Simulation summary

We ran transition-state theory on r2SCAN-D4//PBE0-D3(BJ) on the gas-phase reaction Ru(allyl)2(CO)2 + H2 → Ru(allyl)H(CO)2 + propene (remark: not checked against measurements; oxidative addition wasn't searched) and found that its log10 of the rate per molecule in s⁻¹ under 100 Pa of the co-reactant (200 °C) is -7.7, its log10 of the rate per molecule in s⁻¹ under 100 Pa of the co-reactant (300 °C) is -5.5 and its log10 of the rate per molecule in s⁻¹ under 100 Pa of the co-reactant (400 °C) is -4.0. When wurtzite Al0.67Sc0.33N with Mg on 8.33% of the cation sites and Si on 8.33% of the cation sites (stress-free, one quasi-random Al24Sc16Si4Mg4N48 cell) is calculated with r2SCAN+rVV10 (remark: this method missed its lab check), the optical permittivity perpendicular to c is 4.99 and the optical permittivity along c is 5.24. We ran DFT-r2SCAN on an In atom (bonded to 6 O at 2.03 to 2.41 Å) in amorphous In-Ga mixed oxide with a molar In-to-Ga ratio of 1:1 (quenched structure 1, no defects) (remark: such values missed their lab check, which had only other elements; a learned potential made the glass) and found that its quadrupole coupling C_Q of ¹¹⁵In is -296 MHz and its field-gradient asymmetry η is 0.50. We ran DFT-HSE06 on a Ga atom (bonded to 6 O at 1.94 to 2.10 Å; 7.0 Å into the β-Ga2O3 from the interface) in a stack of SiO2 (amorphous) on Ga2O3(-201) (β phase) (remark: one small model of the interface) and found that its intrinsic-atomic-orbital (IAO) charge of Ga (ground state) is 1.12 e. We ran r2SCAN+rVV10 on rescaled rev-vdW-DF2 geometries on F in place of one Si atom 0.3 Å below the Si-terminated C49-TiSi2(021) surface (axes a < c < b, F relaxes off the site) (remark: the same calculation in rev-vdW-DF2 missed its lab check on pure metals; the real surface would probably be partly covered by its own adatoms) and found that its substitution energy (F taken from gaseous HF minus ½ H2, Si returned to solid Si) is -1.07 eV and its segregation energy (from the like site 5.1 Å deep, negative if this site is favored) is -3.16 eV. We ran DFT-HSE06 on two adjacent Se vacancies across the layer in suspended single-layer 1T-ZrSe2 (remark: depends on the cell's size; the same atoms are lower as another defect; not checked against measurements) and found that its binding energy (positive if they attract) (between neutral defects) is -0.63 eV. We ran r2SCAN+rVV10 on perovskite SrTiO3 with 2 substitutional Sc_Ti and 1 V_O in 4 formula units (lowest-energy config. found, stress = 0, SG Cm, pseudocubic a ≤ b ≤ c) (remark: not checked against measurements) and found that its lattice constant a is 3.937 Å, its lattice constant b is 4.000 Å, its lattice constant c is 4.031 Å, its volume per formula unit is 63.48 Å³, its mean bond angle at the anions that join octahedra is 163.2 degrees and its largest deviation of a cell angle from 90° is 1.2 degrees. When the reaction [C5H7O2]* + HfCl4 → Cl* + [C5H7O2]HfCl3* at a full inhibitor layer of acetylacetone (enol) (bound by Hacac + OH* → C5H7O2* + H2O; 2.8 per nm²) on Cu2O(100) model of the Cu native oxide, with 5.6 bridging OH sites per nm² (1.43 nm² supercell) is calculated with optB88-vdW//r2SCAN+rVV10 (remark: not checked against measurements; a product has no bond to the surface, and might desorb; other bonds change too), the reaction energy (from the separated reactants to the adsorbed products) is -1.13 eV. We ran transition-state theory on ωB97M-V//r2SCAN+rVV10 with a CCSD(T) cluster correction on the reaction O-H* + SiCl4 → O-SiCl3* + HCl (first ligand exchange) on α-cristobalite SiO2(101) with 4.9 single Si-OH groups per nm² (1.63 nm² surface cell) (remark: r2SCAN+rVV10 missed its lab check on barriers) and found that its log10 of the rate of crossing the barrier in s⁻¹ (from the gas at 1 Torr, per free site, 100 °C) is -7.3, its log10 of the rate of crossing the barrier in s⁻¹ (from the gas at 1 Torr, per free site, 200 °C) is -5.6, its log10 of the rate of crossing the barrier in s⁻¹ (from the gas at 1 Torr, per free site, 300 °C) is -4.5, its log10 of the rate of crossing the barrier in s⁻¹ (from the gas at 1 Torr, per free site, 400 °C) is -3.7, its log10 of the rate constant of crossing the barrier in s⁻¹ (from the adsorbed state, 100 °C) is -1.7 and its log10 of the rate constant of crossing the barrier in s⁻¹ (from the adsorbed state, 200 °C) is 1.0. We ran harmonic transition-state theory on r2SCAN+rVV10//rev-vdW-DF2 on the reaction CH3C(CH3)NCCHN* → CH3C(CH2)NCCHN* + H* on Al/Co-terminated CoAl(110) (remark: the same calculation in rev-vdW-DF2 missed its lab check on barriers; the slab's lower magnetic state isn't used) and found that its log10 of the backward rate constant in s⁻¹ (300 °C, per site at unit coverages) is 3.5. When the cyclic adsorbate cyclo[CH2CH2CH2CHCH] on a W(110) slab is calculated with detailed balance with unit sticking on r2SCAN+rVV10//rev-vdW-DF2 (remark: the same calculation in rev-vdW-DF2 missed its lab check on binding energies), the log10 of the desorption rate constant in s⁻¹ (200 °C) is -6.8, the log10 of the desorption rate constant in s⁻¹ (300 °C) is -2.5 and the log10 of the desorption rate constant in s⁻¹ (400 °C) is 0.5. When an In atom (bonded to 6 O at 2.08 to 2.40 Å) in amorphous InGaZnO4 generated with a cooling rate of 270 K/ps (quenched structure 8, no defects) is calculated with HSE06 on r2SCAN geometries (remark: such values missed their lab check, which had only other elements; a learned potential made the glass), the quadrupole coupling C_Q of ¹¹⁵In is 172 MHz. When a Zn atom (bonded to 4 O at 1.90 to 2.02 Å) in amorphous 5:1:3 indium-gallium-zinc oxide (quenched structure 3, no defects) is calculated with HSE06 on r2SCAN geometries (remark: such values missed their lab check; a learned potential made the glass), the quadrupole coupling C_Q of ⁶⁷Zn is 22.9 MHz. We ran DFT-PBEsol on Li4RhH4 (I4/m) (r2SCAN structure) and found that its product ρλ of resistivity and mean free path (constant mean free path, along a) is 23.2 ×10⁻¹⁶ Ω m², its product ρλ of resistivity and mean free path (constant mean free path, along c) is 15.2 ×10⁻¹⁶ Ω m² and its product ρλ of resistivity and mean free path (constant mean free path, from the conductivity's mean over directions) is 19.7 ×10⁻¹⁶ Ω m². We ran B3LYP-D4/C-PCM on the third transition state in the aqueous cleavage of the Si-O bond of SiF-O at a corner of the cage Si4O6, whose other corners bear H (a cluster model of SiO2) by water (3 further explicit waters, in pure water, associative path; at this point: Si-O breaks and H transfer) and found that its Si-O distance (bond to the leaving group) is 2.016 Å and its magnitude of the imaginary frequency is 568 cm-1. We ran HSE06 on r2SCAN geometries on the recoil ejection of Cl from the surface of β-Si3N4(0001) with 6.0 NH2 and 6.0 NH per nm², then modified (added HCl: 0.7 per nm²) (kick along the outward normal to the Cl atom, which has no covalent bonds to the surface and is outermost, 1.50 nm² cell at 0 K) (remark: not checked against measurements; it's an ion on the surface but leaves neutral, so this includes moving an electron) and found that its frozen-atom removal energy (to take neutral Cl far away with every atom frozen) is 5.41 eV.